At the r2SCAN+rVV10 level, a single layer of SnS-type GeS (with +4% strain applied along zigzag at constant armchair lattice parameter, initialized polar and then relaxed) (remark: not checked against measurements) shows a shortest Ge–S bond length for 5-coordinate Ge of 2.39 angstrom and a maximum Ge-S distance for Ge with 5 neighbors of 3.53 angstrom.